We ran r2SCAN on Ag5Br5F2 (C2/m) and found that its Fermi-level density of states is 0.34 per eV per atom.